First-principles data

We ran DFT (r2SCAN) on cleavage through a sheet of In on Ru sites in the (0001) plane of Ru (ruthenium) (P63/mmc, hexagonal) (In coverage 3.95 atoms nm⁻² or 1 per 4 primitive 1×1 cells, no net cell charge, cleavage through a 2.13 Å interlayer gap) (remark: r2SCAN probably overstates the clean faces' magnetism) and found that its maximum atomic moment m_max at a rigid cleavage opening of 0.45 Å is 0.43 Bohr magnetons, its maximum atomic moment m_max at a rigid cleavage opening of 0.54 Å is 0.47 Bohr magnetons, its maximum atomic moment m_max at a rigid cleavage opening of 0.65 Å is 0.50 Bohr magnetons, its maximum atomic moment m_max at a rigid cleavage opening of 0.9 Å is 0.54 Bohr magnetons, its maximum atomic moment m_max at a rigid cleavage opening of 1.4 Å is 0.62 Bohr magnetons and its maximum atomic moment m_max at a rigid cleavage opening of 2.2 Å is 0.68 Bohr magnetons.

When a free-standing 1.09 nm thick (110) film of TaN (tantalum nitride) (Fm-3m, cubic) (7-atomic-layer-thick film) is calculated with PBEsol on rescaled r2SCAN geometries, the maximum atomic magnetic moment is 0.20 Bohr magnetons, the minimum atomic magnetic moment m_min (negative when opposite to the largest moment) is 0.00 Bohr magnetons and the signed sum of atomic magnetic moments in the 14-atom cell is 0.46 Bohr magnetons.

When a free-standing 0.68 nm thick (112) film of NbAs (niobium arsenide) (I41md, tetragonal) (thickness: 6 atomic layers, termination: asymmetric (Nb on top), adsorbate: Cl (ordered, top side only), coverage: 3.2 atoms/nm²) is calculated with DFT (r2SCAN) (remark: magnetic here, unlike the bulk, perhaps spuriously; functionals differ widely on its moments), the maximum atomic magnetic moment is 0.78 Bohr magnetons, the minimum atomic magnetic moment m_min (negative when opposite to the largest moment) is -0.03 Bohr magnetons and the signed sum of atomic magnetic moments in the 13-atom cell is 2.41 Bohr magnetons.

When a free-standing 0.81 nm diameter [111] nanowire of OsAl (Pm-3m) (20 atoms per repeat, as Al10Os10) is calculated with RPBE on rescaled r2SCAN geometries (remark: partly reconstructed from the ideal cut; functionals differ widely on its moments), the maximum atomic magnetic moment is 0.37 Bohr magnetons, the minimum atomic magnetic moment m_min (negative when opposite to the largest moment) is -0.06 Bohr magnetons and the signed sum of atomic magnetic moments in the 20-atom cell is 0.54 Bohr magnetons.

When a free-standing 0.87 nm diameter [110] nanowire of Ni (nickel) (Fm-3m, cubic) (14 atoms/cell) is calculated with r2SCAN on rescaled PBEsol geometries, the maximum atomic magnetic moment is 0.86 Bohr magnetons, the minimum atomic magnetic moment m_min (negative when opposite to the largest moment) is 0.76 Bohr magnetons and the signed sum of atomic magnetic moments in the 14-atom cell is 11.52 Bohr magnetons.

We ran DFT (r2SCAN) on cleavage through a sheet of interstitial Li in the (111) plane of C (carbon) (Fd-3m, cubic) (Li coverage 4.56 atoms nm⁻² or 1 per 4 primitive 1×1 cells, no net cell charge, cleavage through a 1.54 Å interlayer gap) and found that its maximum atomic moment m_max at a rigid cleavage opening of 0.45 Å is 0.32 Bohr magnetons, its maximum atomic moment m_max at a rigid cleavage opening of 0.53 Å is 0.33 Bohr magnetons, its maximum atomic moment m_max at a rigid cleavage opening of 0.65 Å is 0.33 Bohr magnetons, its maximum atomic moment m_max at a rigid cleavage opening of 0.9 Å is 0.41 Bohr magnetons, its maximum atomic moment m_max at a rigid cleavage opening of 1.4 Å is 0.48 Bohr magnetons and its maximum atomic moment m_max at a rigid cleavage opening of 2.2 Å is 0.52 Bohr magnetons.

We ran DFT (PBEsol) on cleavage through a sheet of interstitial B in the (0001) plane of Co (cobalt) (P63/mmc, hexagonal) (B coverage 4.78 atoms nm⁻² or 1 per 4 primitive 1×1 cells, no net cell charge, cleavage through a 1.98 Å interlayer gap) and found that its maximum atomic moment m_max at a rigid cleavage opening of 0.25 Å is 1.75 Bohr magnetons, its maximum atomic moment m_max at a rigid cleavage opening of 0.45 Å is 1.77 Bohr magnetons, its maximum atomic moment m_max at a rigid cleavage opening of 0.58 Å is 1.78 Bohr magnetons, its maximum atomic moment m_max at a rigid cleavage opening of 0.65 Å is 1.79 Bohr magnetons, its maximum atomic moment m_max at a rigid cleavage opening of 0.9 Å is 1.81 Bohr magnetons and its maximum atomic moment m_max at a rigid cleavage opening of 1.4 Å is 1.84 Bohr magnetons.

When a free-standing 0.48 nm diameter [110] nanowire of Mo2N (dimolybdenum nitride) (I41/amd, tetragonal) (wire stoichiometry Mo6N3, 9 atoms in the 1D unit cell) is calculated with RPBE on rescaled r2SCAN geometries (remark: partly reconstructed from the ideal cut; functionals differ widely on its moments), the maximum atomic magnetic moment is 0.05 Bohr magnetons, the minimum atomic magnetic moment m_min (negative when opposite to the largest moment) is -0.05 Bohr magnetons and the signed sum of atomic magnetic moments in the 9-atom cell is 0.04 Bohr magnetons.